Formula  Symmetry  Theory  Remark  E_f [eV/atom]
Sc2Co9Ga  P4/mmm, no. 123  LDA  doubtful  -0.1
La4Zn4InSn3  Pm, no. 6  LDA  doubtful: it includes the strain energy of another functional's geometry  -0.6
TaMoPt8  Cmmm, no. 65  HSE06  -  -0.4
Fe2NiPdTe8  C2/m  GAM  doubtful: it includes the strain energy of another functional's geometry  0.3
BaSnCl4  P4/mmm, no. 123  SCAN  -  -2.0
TiRhCoCu  F-43m, no. 216  PBEsol  -  -0.3
CdHfO3  R-3, no. 148  HSE06  doubtful: it includes the strain energy of another functional's geometry  -2.7
InGa4As3Bi2  R3m, no. 160  PBEsol  -  -0.1
LaVNO  P4/mmm, no. 123  r²SCAN  -  -1.7
NaRuS2  P-3m1, no. 164  PBEsol  -  -0.6
C16H48Ge4Ga2P2  P-1, no. 2  rVV10  -  -0.2
SrSn2Se3  Immm, no. 71  HSE06  -  -1.0
SrH2F4  Fddd, no. 70  LDA  doubtful: it includes the strain energy of another functional's geometry  -2.9
In4S3Se2Te  Cm, no. 8  rev-vdW-DF2  -  -0.5
Hf3VSe7Te  P3m1, no. 156  rev-vdW-DF2  -  -1.1
Zr2GeC MAX phase  -  PBEsol  -  -0.9